crystal & space group & case & functional & remark & lowest principal value of the saddle's elastic dipole less the ground state's orientation average (positive if it expands the crystal) [eV] & middle principal value of the saddle's elastic dipole less the ground state's orientation average (positive if it expands the crystal) [eV] & highest principal value of the saddle's elastic dipole less the ground state's orientation average (positive if it expands the crystal) [eV] \\
\hline
HfZrO4 & Pc & Be migration by the interstitial mechanism, an ordered alloy, path: the lowest for long-range travel along one line, charge +2 & DFT (PBEsol) & a rival form or path lies close; not checked against measurements & -5.2 & -0.4 & 5.0 \\
sinoite (Si$_{2}$N$_{2}$O) & - & $\mathrm{La_{i}}$ migration, path: the lowest for long-range travel along one line, charge +3 & hybrid DFT (HSE06) & not checked against measurements & -9.3 & -0.7 & 10.4 \\
fcc Ir & - & vacancy-mediated Nb diffusion on the Ir sublattice, path: the lowest for long-range travel & DFT (r2SCAN) & a rival form or path lies close; the same calculation in PBEsol missed its lab check & -4.1 & 7.4 & 21.3 \\
diamond-cubic Ge & - & $\mathrm{Br_{i}}$ migration, path: the lowest for long-range travel, charge +1 & DD-r2SCAN & the same calculation in r2SCAN missed its lab check & -3.4 & 0.5 & 9.2 \\
zinc-blende GaAs & F-43m & O migration by the interstitial mechanism, path: the lowest for long-range travel, charge 0 & DFT (r2SCAN) & this method missed its lab check & -3.0 & 1.4 & 1.8 \\
sapphire (Al$_{2}$O$_{3}$) & - & vacancy-mediated Hf diffusion on the Al sublattice, path: the lowest for long-range travel within one plane, charge -2 & hybrid DFT (HSE06) & not checked against measurements & 0.0 & 3.4 & 19.3 \\
MgO & Fm-3m & Zn migration by the interstitial mechanism, path: the lowest for long-range travel, charge +2 & hybrid DFT (HSE06) & not checked against measurements & -15.6 & 6.4 & 11.2 \\
α-quartz SiO$_{2}$ & P3$_{2}$21 & vacancy-mediated N diffusion on the O sublattice, path: the lowest for long-range travel along one line, charge -1 & DFT (PBEsol) & a rival form or path lies close; not checked against measurements & -14.5 & 2.3 & 7.0 \\